DFT results

We ran ωB97M-V without VV10//ωB97X-D3(BJ) on gaseous NbCl4(NHtBu) (name: (tert-butylamido)tetrachloroniobium) (remark: not checked against measurements) and found that its mean static electronic polarizability is 24.3 Å³. When Ge–O bond cleavage in Ge(OH)F2-OSiH3 (a cluster model of SiGe oxide) by HF and H3O⁺ in aqueous solution (3 further explicit waters, etchant at 1 mol/L, its parts already together, associative path) is calculated with LC-ωPBE-D3(BJ)/SMD//B3LYP-D4 (remark: this method missed its lab check), the Gibbs energy of the reactant complex relative to the separated reactants (25 °C) is 29.4 kJ/mol, the Gibbs energy of the first intermediate relative to the separated reactants (adduct, 25 °C) is 12.8 kJ/mol, the Gibbs energy of the second transition state relative to the separated reactants (Ge-O forms and H transfer, 25 °C) is 31.2 kJ/mol, the Gibbs energy of the second intermediate relative to the separated reactants (adduct, 25 °C) is -5.7 kJ/mol, the Gibbs energy of the third intermediate relative to the separated reactants (adduct, 25 °C) is 2.4 kJ/mol and the Gibbs energy of the fourth transition state relative to the separated reactants (Ge-O breaks, 25 °C) is 36.1 kJ/mol. When an O atom (bonded to 3 Hf at 2.09 to 2.17 Å; 4.8 Å from the defect's centre; 3.3 Å into the amorphous HfO2 from the SiO2/HfO2 interface nearest the channel's upper face) at an O vacancy (charge 0; 2.7 Å into the amorphous HfO2 from the SiO2/HfO2 interface nearest the channel's upper face) in a stack of HfO2/SiO2 bilayer on (001) silicon is calculated with r2SCAN ΔSCF on HSE06 geometries (remark: atoms' shifts narrowly missed their lab check; one small model of the interface; includes this model's interface dipole), the core-level O 1s binding-energy shift (relative to the mean line inside the amorphous SiO2 on the channel's upper face without the defect) is -1.64 eV. We ran r2SCAN+rVV10 on the reaction Ge-Se + H2 → Ge-H + H-Se of one molecule with one Ge-Se bond in GeSe glass (at one 2.53 Å bond picked for a low transition state, with the attacked Ge bonded to 2 Se and 1 Ge, and the leaving Se to 2 Ge at an angle of 99° to the bond) (remark: a learned potential made the glass) and found that its zero-point correction to the energy of the molecule beside the bond before it reacts (relative to the free gas and the empty glass) is 0.09 eV and its zero-point correction to the reaction energy (from the free gas and the empty glass) is 0.11 eV. We ran RPBE on grain boundary diffusion of Co along the Σ7 (321)[-111] symmetric tilt boundary in fcc Cu (remark: the same calculation in r2SCAN missed its lab check) and found that its energy of the substitutional Co above the most stable state of Co there is 0.00 eV, its energy of the pair of substitutional Co and a vacancy on Cu sites above the most stable state of Co there is 0.29 eV and its energy of the Co interstitial or interstitialcy above the most stable state of Co there is 0.44 eV. When a free-standing 0.68 nm thick (111) film of ScAl (Pm-3m) (7 atomic layers, both faces Al-terminated) is calculated with PBEsol on rescaled r2SCAN geometries, the density of states at the Fermi level is 0.593 states/(eV atom). We ran HSE06 (partly with r2SCAN force constants) + T-matrix and Boltzmann transport on the Cr(C) defect in 4H-carborundum (P6_3mc, No. 186) (4H polytype, quasi-cubic (k) C site, neutral, 2 unpaired electrons, Cr relaxed off the site, like an interstitial beside a vacancy, averaged over directions) (remark: the same calculation in r2SCAN missed its lab check; leaves out scattering by the defect's spin or reorientation; from a small supercell, whose images affect the defect strongly) and found that its lattice thermal conductivity at 300 K (1e17 defects/cm³) is 468 W/(m K), its lattice thermal conductivity at 300 K (1e18 defects/cm³) is 442 W/(m K), its lattice thermal conductivity at 300 K (1e19 defects/cm³) is 328 W/(m K) and its lattice thermal conductivity at 300 K (1e20 defects/cm³) is 163 W/(m K). We ran HSE06 on r2SCAN geometries on an O atom (bonded to 3 In; 2.81 Å from the defect) at an O vacancy (charge +2; the missing O was bonded to 4 In; nearest metals In at 2.2 Å, In at 2.4 Å, In at 2.6 Å, Ga at 2.7 Å and In at 2.8 Å) in a-In–Ga–Zn–O with cation ratio In:Ga:Zn = 2:3:1 (remark: such values missed their lab check; a learned potential made the glass) and found that its quadrupole coupling C_Q of ¹⁷O is 5.91 MHz. When substitutional Sc on one Si site 4.6 Å below the Si-terminated NiSi2(111) surface is calculated with rev-vdW-DF2, the height of Sc above the clean surface's top atoms is -4.55 Å, the displacement of Sc from the lattice site is 0.07 Å, the distance from Sc to the nearest Ni is 2.46 Å, the distance from Sc to the nearest Si is 2.74 Å, the Bader charge of Sc is 1.36 e and the largest displacement of a host atom is 0.22 Å. We ran RPBE on r2SCAN geometries on the Re(Ti) defect in titanium diboride (P6/mmm, No. 191) (rich limits set by the pure elements or spontaneous vacancies, ignoring other compounds) (remark: not checked against measurements; may not be converged with the cell's size) and found that its solution energy (Ti-rich, Re from bulk Re) is 3.04 eV and its solution energy (B-rich, Re from bulk Re) is -0.07 eV. When the reaction H2* → 2 H* on Ru/Si-terminated CsCl-type RuSi(110) precovered with 14.4 Si per nm² (0.97 nm² cell) is calculated with harmonic transition-state theory on rev-vdW-DF2 (remark: this method missed its lab check on clean surfaces' barriers; the surface itself rearranges), the log10 of the backward rate constant in s⁻¹ (300 °C, per site at unit coverages) is 2.1. When inward transport of atomic fluorine at the ScSi (010) facet terminated by scandium (axes c < a < b, 1.7 F atoms/nm², from its most stable site up to 2.15 Å deep to that 2.15 to 4.3 Å deep) is calculated with RPBE on rescaled rev-vdW-DF2 geometries (remark: not checked against measurements; run without spin, though it may be magnetic; metastable, as a structure with a displaced host atom lies lower; not the effective barrier, as the route passes a lower minimum that would trap the atom), the energy of the saddle point relative to the starting site (without zero-point energy) is -0.01 eV.